| Formula | Symmetry | System | Functional | Remark | Result |
|---|---|---|---|---|---|
| BaCu<sub>4</sub>P<sub>2</sub>(110) surface | C2/m | 11.4 Å thick | DFT-PBEsol | - | surface energy 1.0 J/m² |
| Sc6CuTe2 | P-62m | S substituting for Te, 1 in 6 | DFT (r2SCAN) | - | density of states within about 0.4 eV of the Fermi level 1.006 states/eV per atom |
| Fe<sub>2</sub>Mn<sub>3</sub>Si<sub>3</sub> | P6<sub>3</sub>/mcm | - | DFT (LDA) | - | density of states within about 0.4 eV of the Fermi level 1.188 states/eV per atom; spin polarisation near the Fermi level -2.47 %; largest spin moment on one atom 0.606 μB |
| InGa4P2N2Sb | Cm | - | DFT-PBEsol | - | energy of mixing from InGa4P4Sb and InGa4N4Sb in the Cm structure 42.39 meV/atom |
| Pd3SeSTe4 | Cm, no. 8 | Sb substitutional on Te (site 1 of 4), 1 in 12 | DFT (r2SCAN) | - | density of states within about 0.4 eV of the Fermi level 0.427 states/eV per atom |
| MgO<sub>8</sub>Sn<sub>7</sub> | Amm2 | two-dimensional crystal, thickness 1 layer | sX-LDA | - | calculated band gap 3.1 eV |
| AsLaORh | P4/nmm | substitutional lead on the arsenic site (Pb<sub>As</sub>), substituted fraction x = 1/8 | DFT-PBEsol | - | substitution energy 1.2 eV |
| Cd2HgTe3 | Imm2 | (010) surface, 13.8 Å film | MS-PBEl | doubtful: it includes the strain energy of another functional's geometry | surface energy 0.2 J/m² |
| Mn<sub>5</sub>NbV<sub>4</sub>(110) surface | P4/mmm | 8.1 Å thick | DFT-PBEsol | doubtful | density of states within about 0.2 eV of the Fermi level 0.844 states/eV per atom; spin polarisation near the Fermi level -9.69 %; largest spin moment on one atom 1.356 μB |
| Mg2HgZnSe2S2 | C2 | - | PET-OMat-S (machine-learned potential) | - | volume 25 Å³ per atom |
| AlH<sub>6</sub>Pr(11-20) surface | R-3m | 9.4 Å thick | HSE03 | - | ionization potential 6.1 eV |
| S<sub>7</sub>Se<sub>3</sub>Sn<sub>4</sub>Ta | P3m1 | substitutional gallium on the tin site (Ga<sub>Sn</sub>) (site 3 of 4), substituted fraction x = 1/12 | DFT (LDA) | - | density of states within about 0.4 eV of the Fermi level 0.229 states/eV per atom |